{"formula": "LiGaSiTe4", "sg": "I-4", "xc": "r²SCAN", "formation energy from the elements [eV atom⁻¹]": -0.5}
{"formula": "cubic perovskite CsCaCl3", "sg": "Pm-3m", "xc": "r²SCAN+rVV10", "minimum optical phonon frequency at q = 0 [cm^-1]": 55, "frequency of the highest optical mode at the Γ point (LO–TO splitting included) [cm^-1]": 330, "mean polar phonon frequency [cm^-1]": 69}
{"formula": "CaIn3", "sg": "Pm-3m", "xc": "r²SCAN", "average volume per atom [Å3/atom]": 26}
{"formula": "K2Au3BH4", "sg": "P3", "xc": "r²SCAN+rVV10", "net magnetic moment μ [μ_B/atom]": 0.0}